Simulation summary

Compound & Space group & Case & Method & Remark & Result \\
\hline
MoTi$_3$NbN$_5$ & I4mm, #107 & - & DFT (PBEsol) & - & density of states within about 0.2 eV of the Fermi energy 0.466 states/eV per atom \\
TaWAs$_2$ & Pmm2, #25 & -2.4% isotropic strain within the (100) plane & DFT (PBEsol) & - & density of states within about 0.2 eV of the Fermi energy 0.386 states/eV per atom; mean magnitude of the group velocity on the Fermi surface 4.357 10⁵ m/s; strain-induced change in total energy 23.28 meV/atom; ⟨σ$_∥$⟩ (tension positive) -9.462 GPa \\
PbGeSi6 & P3m1 & - & DFT (PBEsol) & - & density of states within about 0.2 eV of the Fermi energy 0.161 states/eV per atom \\
HfZrTiN$_3$ & P3m1, #156 & -2.4% isotropic strain within the (0001) plane & DFT (PBEsol) & - & density of states within about 0.2 eV of the Fermi energy 0.329 states/eV per atom; strain-induced change in total energy 19.12 meV/atom; ⟨σ$_∥$⟩ (tension positive) -12.21 GPa \\
ZrTi$_2$ & P6/mmm, #191 & under biaxial strain of +1.5% in the (0001) plane, other dimensions fixed & DFT (PBE) & - & density of states within about 0.2 eV of the Fermi energy 1.092 states/eV per atom; mean magnitude of the group velocity on the Fermi surface 2.362 10⁵ m/s \\
AuInSeTe & R3m, #160 & - & PBE+D3(BJ)+SOC & - & density of states within about 0.2 eV of the Fermi energy 0.149 states/eV per atom \\
FeCo$_3$PdNi$_3$ & P-4m2, #115 & uniaxial strain ∥ [001]: -2.4% & PW91 & - & density of states within about 0.2 eV of the Fermi energy 1.105 states/eV per atom; spin polarization around the Fermi energy -67.57 %; maximum local spin moment 2.596 Bohr magnetons \\
Pd & I4/mmm, #139 & - & DFT (PBEsol) & - & density of states within about 0.2 eV of the Fermi energy 1.505 states/eV per atom; mean magnitude of the group velocity on the Fermi surface 4.203 10⁵ m/s; energy relative to the face-centred cubic (fcc) structure 43.37 meV/atom \\
Nb$_5$C$_2$N$_3$ & R-3m, #166 & +2% isotropic strain within the (10-10) plane & DFT (PBE) & doubtful & density of states within about 0.2 eV of the Fermi energy 0.410 states/eV per atom \\
SrAg4CTe & R3m & - & AM05 & - & density of states within about 0.2 eV of the Fermi energy 0.240 states/eV per atom \\
MoReSe$_4$ & P-6m2, #187 & at 3 GPa & rev-vdW-DF2 & - & density of states within about 0.2 eV of the Fermi energy 0.538 states/eV per atom \\
B2 RhAl & Pm-3m & - & DFT (PBE) & doubtful: the average over energy may be far from the value at the Fermi level itself, and can even change the other way & density of states within about 0.2 eV of the Fermi energy 0.297 states/eV per atom \\
V$_3$MoO$_6$ & R3, #146 & +2.4% isotropic strain within the (0001) plane & SCAN & - & density of states within about 0.2 eV of the Fermi energy 0.677 states/eV per atom; spin polarization around the Fermi energy 31.34 %; maximum local spin moment 1.934 Bohr magnetons \\
NbZrTiO$_6$ & P3m1, #156 & - & WC & - & density of states within about 0.2 eV of the Fermi energy 0.459 states/eV per atom; spin polarization around the Fermi energy 96.81 %; maximum local spin moment 0.464 Bohr magnetons \\
In$_3$Ga$_2$NSb$_4$ & R3m, #160 & - & PBE+D4 & - & density of states within about 0.2 eV of the Fermi energy 0.142 states/eV per atom \\
TiOF & R-3m & - & AM05 & - & density of states within about 0.2 eV of the Fermi energy 0.741 states/eV per atom; spin polarization around the Fermi energy 91.87 %; maximum local spin moment 0.915 Bohr magnetons \\
MnNi$_2$Cu$_2$ & I4/mmm, #139 & - & vdW-DF-C09 & - & density of states within about 0.2 eV of the Fermi energy 1.219 states/eV per atom; spin polarization around the Fermi energy -42.46 %; maximum local spin moment 2.709 Bohr magnetons \\
SnSi$_3$C$_2$Ge$_2$ & Amm2, #38 & - & r2SCAN meta-GGA & - & density of states within about 0.2 eV of the Fermi energy 0.194 states/eV per atom \\
CSi$_2$ & P3m1, #156 & - & DFT (PBEsol) & - & density of states within about 0.2 eV of the Fermi energy 0.185 states/eV per atom \\
Al$_2$Ir & P4/mmm, #123 & - & DFT (PBEsol) & - & density of states within about 0.2 eV of the Fermi energy 0.320 states/eV per atom \\
InGaPSb & P3m1, #156 & -1.6% isotropic strain within the (0001) plane & WC & - & density of states within about 0.2 eV of the Fermi energy 0.204 states/eV per atom; mean magnitude of the group velocity on the Fermi surface 3.621 10⁵ m/s \\
FePt2Ni & P4/mmm & - & WC & - & density of states within about 0.2 eV of the Fermi energy 1.165 states/eV per atom; mean magnitude of the group velocity on the Fermi surface 3.314 10⁵ m/s; spin polarization around the Fermi energy -27.83 %; maximum local spin moment 2.822 Bohr magnetons \\
AgNi$_2$Al & F-43m, #216 & at 12 GPa & DFT (PBEsol) & - & density of states within about 0.2 eV of the Fermi energy 0.528 states/eV per atom; mean magnitude of the group velocity on the Fermi surface 5.985 10⁵ m/s \\
B2 RuGa & Pm-3m & - & r2SCAN meta-GGA & - & density of states within about 0.2 eV of the Fermi energy 0.839 states/eV per atom; mean magnitude of the group velocity on the Fermi surface 5.078 10⁵ m/s \\